1. Sn in place of Ga with additional H near the interface of amorphous SiO2 atop amorphous InGaZnO4 in model 2, 2.5 Å into the amorphous InGaZnO4 from interface 1: r²SCAN (remark: one site in one model; includes a wider rearrangement of the stack; not checked against measurements) energy of reaction for passivation, atoms referenced to H2 molecules, Fermi energy at midgap of a-InGaZnO4 (negative = exothermic) -1.07 eV
2. near-interfacial Si DB (three back bonds to C) with added H in a stack of SiO2 on (1-100)-face 4H-SiC, 0.3 Å into the 4H-SiC from interface 1: r²SCAN (remark: one site in one model; a lower structure may be missing; the same calculation in HSE06 missed its lab check) ΔE_rxn of passivation by atom exchange with molecular H2 (< 0 if exothermic, mid-gap Fermi level in 4H-SiC) -1.56 eV